DFT results

Task: estimate the HSE06 result for AlGaP2 (P-4m2, No. 115) (remark: doubtful: it includes the strain energy of another functional's geometry).
Answer: energy relative to the R3m structure 1.00 meV/atom

Task: estimate the RPA@r2SCAN result for aluminium monotelluride (P63/mmc, No. 194).
Answer: energy relative to the R3m structure 266.3 meV/atom

Q: What does rSCAN give for SnHfO3 (Pm-3m)?
A: The energy relative to the R3m structure is 167.8 meV/atom.

Q: What does rev-vdW-DF2 give for InS2Sc (P63/mmc, No. 194)?
A: The energy relative to the R3m structure is -14.25 meV/atom.

Task: estimate the PET-MAD-S 1.6 (machine-learned potential) result for rock-salt GeC (Fm-3m).
Answer: energy relative to the R3m structure 917.3 meV/atom

Task: estimate the vdW-DF-C09 result for CdTe2Zn (P-4m2, No. 115).
Answer: energy relative to the R3m structure -5.85 meV/atom

Q: What does PBEsol give for MgS2Zn (I-42d, No. 122)?
A: The energy relative to the R3m structure is -8.68 meV/atom.